First-principles data

* the gas-phase oxidative addition NbHCp2 + CH3OH → NbH2(CH3O)Cp2: ωB97X-D3(BJ) activation entropy at 298 K and 1 bar (from separated reactants, singlet path) -186.3 J/(mol K), zero-point contribution to the activation enthalpy (from separated reactants, singlet path) -1.6 kJ/mol
* Zn2SnO4 (P4122) with Ta on 25% of the Sn sites (3.1×10²¹ cm⁻³), periodic array of neutral dopants, at the undoped r2SCAN lattice, no spin-orbit coupling: r2SCAN (remark: not checked against measurements) Fermi level above the conduction band edge (undoped host with as many electrons in rigid bands) 1.912 eV, density of states at the Fermi level (undoped host with as many electrons in rigid bands) 3.6e+21 per eV per cm³
* amorphous In-Ga-Zn-O (In:Ga:Zn = 1:1:4), O atom (neighbours Ga at 1.86 Å (which has 4 O), Zn at 1.93 Å (4 O), In at 2.13 Å (3 O); 2.64 Å from the defect) at an O vacancy (charge 0; the missing O was bonded to 1 In and 2 Zn; nearest metals Zn at 1.6 Å, Zn at 1.7 Å, In at 1.8 Å, Zn at 2.8 Å and In at 3.0 Å): r²SCAN ΔSCF (remark: not checked against measurements; a learned potential made the glass) core-level O 1s binding-energy shift (relative to its element's mean in the defect-free film) -0.42 eV
* hexagonal wurtzite Al$_{0.67}$Sc$_{0.33}$N(0001) slab between the Ti-terminated (111) surfaces of two TiN electrodes shorted together, 8 cation planes thick, ordered alloy with zigzag chains of the rarer cation, rock-salt TiN strained to fit the film, single domain, with 1/3 F added for each outermost cation at its top interface: LDA on r²SCAN+rVV10 geometries (remark: not checked against measurements; the electrode is strained by up to 5.6%; an interface reacted; a band edge is near the Fermi level in r2SCAN+rVV10, so carriers may spill into the film; such voltages were far off in lab checks, mostly with the wrong sign) built-in voltage (top electron barrier minus bottom, at zero displacement field) -0.40 V
* amorphous Al2O3 on amorphous In3GaZn2O8, O atom (bonded to 1 Ga at 1.83 Å, 1 Zn at 1.84 Å and 1 In at 2.16 Å; 3.7 Å from the defect's centre; 1.8 Å into the amorphous In3GaZn2O8 from the interface) at an In vacancy with added H (charge 0; 1.7 Å into the amorphous In3GaZn2O8 from the interface) in a stack: PBEsol ΔSCF on HSE06 geometries (remark: atoms' shifts narrowly missed their lab check; one small model of the interface) core-level O 1s binding-energy shift (relative to the mean line inside the amorphous In3GaZn2O8 without the defect) -0.56 eV, initial-state part of the O 1s shift (relative to the mean line inside the amorphous In3GaZn2O8 without the defect) -0.93 eV, final-state (screening) part of the O 1s shift (relative to the mean line inside the amorphous In3GaZn2O8 without the defect) 0.37 eV
* non-crystalline Ga-Zn oxide of metal composition Ga:Zn = 5:1, O atom (neighbours Ga at 1.94 Å (which has 4 O), Ga at 1.97 Å (5 O), Ga at 2.07 Å (5 O); 2.23 Å from the defect) at an O vacancy holding one H (charge +1; as H on metal; the missing O was bonded to 3 Ga; nearest metals Ga at 1.8 Å, Ga at 1.8 Å, Ga at 2.0 Å, Zn at 2.9 Å and Ga at 3.0 Å): LAK ΔSCF on r²SCAN geometries (remark: not checked against measurements; a learned potential made the glass; without the cell's charged background, about 0.2 eV higher per unit of positive charge) core-level O 1s binding-energy shift (relative to its element's mean in the defect-free film) -0.11 eV
* added boron atom in amorphous Al$_{60}$Ti$_{40}$, in one cell, at the highest saddle of the easiest endless path, with nearby atoms Al 2.01, Ti 2.05, Ti 2.17, Al 2.25, Ti 2.31 Å away, without zero-point energy: r2SCAN (remark: not checked against measurements; a learned potential made the glass) activation energy of permeation (per atom, from α-rhombohedral B) 1.03 eV, activation energy of diffusion 1.91 eV
* vacancy on the Si site near the interface of the HfO$_{2}$/SiO$_{2}$ layers on Si(001), 7.2 Å into the Si from interface 1, the upper (001) face of Si against SiO2, at a site bonded to 4 Si: HSE06 (remark: one site in one model; a nearby site is lower; a lower state of another sort isn't counted; the defect moves or rebonds away from this site; this method missed its lab check) transition level above valence band of Si (0/-1) 0.52 eV, transition level below conduction band of Si (0/-1) 0.61 eV, transition level above valence band of amorphous SiO2 (0/-1) 4.49 eV, transition level below conduction band of amorphous SiO2 (0/-1) 2.98 eV, transition level above valence band of amorphous HfO2 (0/-1) 3.74 eV, transition level below conduction band of amorphous HfO2 (0/-1) 1.82 eV
* baddeleyite (ZrO$_{2}$), N–Al complex (N$_\text{O}$–Al$_\text{Zr}$), charge +3, spin 1/2, on the O site with 3 Zr at a mean 2.09 Å, about C1 symmetry, nucleus: Al with 4 O at 1.81 to 1.89 Å and 1 N at 1.92 Å, part of the defect, 1.92 Å from the atom with the most spin: PBEsol on HSE06 geometries (remark: the isotropic part lacks core polarization) isotropic ²⁷Al hyperfine coupling a 23.2 MHz, axial ²⁷Al hyperfine coupling b (A∥ = a + 2b) 3.85 MHz
* shorted metal-ferroelectric-metal structure of Pca2_1 Hf$_{0.5}$Zr$_{0.5}$O$_{2}$(111) with Ru(0001) as top and bottom electrodes, 6 cation planes thick, ordered alloy, hcp Ru strained to fit the film, abrupt single-domain model, polarization counted from cubic fluorite, with Sc in place of all the outermost cations and 1/2 O removed for each outermost cation at its top interface, at the bottom electrode: TASK on r²SCAN+rVV10 geometries (remark: the same calculation in r2SCAN+rVV10 missed its lab check; includes any change in the interface's bonding) change in the electron barrier on polarization switching (pointing away from the electrode minus toward it) -0.20 eV
* CH$_{3}$C/Ni$_{2}$Al$_{3}$(10$\bar{1}$1) adlayer system with Al termination, 1.21 nm² cell: RPBE//rev-vdW-DF2 (remark: not checked against measurements) mean formation energy per adsorbate (0.8 per nm², against CH4(g) and H2(g)) 1.52 eV, mean formation energy per adsorbate (4.1 per nm², against CH4(g) and H2(g)) 1.71 eV, mean formation energy per adsorbate (5.0 per nm², against CH4(g) and H2(g)) 2.01 eV, mean formation energy per adsorbate (5.8 per nm², against CH4(g) and H2(g)) 2.21 eV, mean formation energy per adsorbate (8.3 per nm², against CH4(g) and H2(g)) 2.75 eV
* supported Zn_6 cluster on the θ-TaN(0001) surface with a complete NH layer in the next N positions, lowest form found, unreacted with the surface: PBEsol (remark: the same calculation in r2SCAN+rVV10 missed its lab check; a larger cell may hold a lower, longer shape; an idealized termination) energy to detach one atom as an isolated adatom 1.08 eV